the learned potential PET-OMATPES, at its own relaxed structure and not DFT's run on SrUTi₂O₆ (Pmn2₁, #31) finished: volume after relaxation with a machine learning potential = 12.04 Å^3/atom, MLFF-predicted E_form after MLFF relaxation = -3.324 eV atom⁻¹, MLIP energy above competing phases (MLIP-relaxed structures) = 59 meV per atom
the learned potential PET-MAD, at its own relaxed structure and not DFT's run on BeTi2N3 (P2/m) finished: volume after relaxation with a machine learning potential = 9.12 Å^3/atom, MLFF-predicted E_form after MLFF relaxation = -1.578 eV atom⁻¹, MLIP energy above competing phases (MLIP-relaxed structures) = 69 meV per atom
the learned potential PET-MAD, at its own relaxed structure and not DFT's run on Li₂CaPt (R3̄m, #166) finished: volume after relaxation with a machine learning potential = 18.42 Å^3/atom, MLFF-predicted E_form after MLFF relaxation = -0.439 eV atom⁻¹, MLIP energy above competing phases (MLIP-relaxed structures) = 127 meV per atom
the learned potential PET-OMATPES, at its own relaxed structure and not DFT's run on BiCrIrO₆ (P3̄1c, #163) finished: volume after relaxation with a machine learning potential = 12.22 Å^3/atom, MLFF-predicted E_form after MLFF relaxation = -1.392 eV atom⁻¹, MLIP energy above competing phases (MLIP-relaxed structures) = 61 meV per atom
the learned potential PET-MAD, at its own relaxed structure and not DFT's run on KTaS₃ (Cmc2₁, #36) finished: volume after relaxation with a machine learning potential = 27.43 Å^3/atom, MLFF-predicted E_form after MLFF relaxation = -1.311 eV atom⁻¹, MLIP energy above competing phases (MLIP-relaxed structures) = -15 meV per atom
the learned potential PET-MAD, at its own relaxed structure and not DFT's run on KCuHgC3N3 (Cm) finished: volume after relaxation with a machine learning potential = 20.31 Å^3/atom, MLFF-predicted E_form after MLFF relaxation = 0.167 eV atom⁻¹, MLIP energy above competing phases (MLIP-relaxed structures) = 337 meV per atom
the learned potential PET-OMATPES, at its own relaxed structure and not DFT's run on TiV₂O₇ (P2₁/m, #11) finished: volume after relaxation with a machine learning potential = 11.64 Å^3/atom, MLFF-predicted E_form after MLFF relaxation = -2.559 eV atom⁻¹, MLIP energy above competing phases (MLIP-relaxed structures) = 120 meV per atom
the learned potential PET-MAD, at its own relaxed structure and not DFT's run on CsPb2F6 (P4mm) finished: volume after relaxation with a machine learning potential = 23.21 Å^3/atom, MLFF-predicted E_form after MLFF relaxation = -2.541 eV atom⁻¹, MLIP energy above competing phases (MLIP-relaxed structures) = 89 meV per atom
the learned potential PET-OMATPES, at its own relaxed structure and not DFT's run on K₃U₄O₁₂ (P4mm, #99) finished: volume after relaxation with a machine learning potential = 16.31 Å^3/atom, MLFF-predicted E_form after MLFF relaxation = -3.248 eV atom⁻¹, MLIP energy above competing phases (MLIP-relaxed structures) = 13 meV per atom
the learned potential PET-MAD, at its own relaxed structure and not DFT's run on Ir₄PtB₂ (R3̄m, #166) finished: volume after relaxation with a machine learning potential = 12.39 Å^3/atom, MLFF-predicted E_form after MLFF relaxation = -0.155 eV atom⁻¹, MLIP energy above competing phases (MLIP-relaxed structures) = 43 meV per atom
the learned potential PET-OMATPES, at its own relaxed structure and not DFT's run on FeCrO₄ (Cmcm, #63) finished: volume after relaxation with a machine learning potential = 11.80 Å^3/atom, MLFF-predicted E_form after MLFF relaxation = -1.741 eV atom⁻¹, MLIP energy above competing phases (MLIP-relaxed structures) = 6 meV per atom
the learned potential PET-MAD, at its own relaxed structure and not DFT's run on HfBeZn (Immm, #71) finished: volume after relaxation with a machine learning potential = 14.64 Å^3/atom, MLFF-predicted E_form after MLFF relaxation = -0.242 eV atom⁻¹, MLIP energy above competing phases (MLIP-relaxed structures) = 20 meV per atom